Si: silicon with 1 As and 1 B added, and 3 Si removed, structure fcd8ff
functional: PBEsol
E_rel (start = 0): 0.73 eV

Al2O3: the α-Al2O3(0001) surface with 2 F, 2 O and 2 H added, structure 09bb83
functional: PBEsol
E_rel (start = 0): -0.34 eV

ZrCoSn (Pnma, no. 62)
functional: r2SCAN
formation energy from the elements: -0.41 eV/atom

NaYSiSe₄ (Ama2, no. 40)
functional: r2SCAN
formation energy from the elements: -1.32 eV/atom